{"formula": "NH2 adsorbed on Ru(10-15) precovered with 1.2 chd per nm²", "case": "1.69 nm² cell, chd: 1,3-cyclohexadiene", "xc": "rev-vdW-DF2", "sum of net atomic Bader charges over the adsorbate [e]": -0.35, "Δφ on adsorption [eV]": -0.18, "highest harmonic vibrational frequency of the adsorbate [cm-1]": 3435}